{"compound": "Ni3Pd2Pt3 intermetallic", "space_group": "Pmmm", "method": "r2SCAN meta-GGA", "states at the Fermi level per eV per atom of its element (Ni 3d)": 1.65, "states at the Fermi level per eV per atom of its element (Pd 4d)": 0.78, "states at the Fermi level per eV per atom of its element (Pt 5d)": 0.79}
{"compound": "Y3Sc3In2", "space_group": "Pmmm", "method": "r2SCAN meta-GGA", "bulk modulus [GPa]": 55}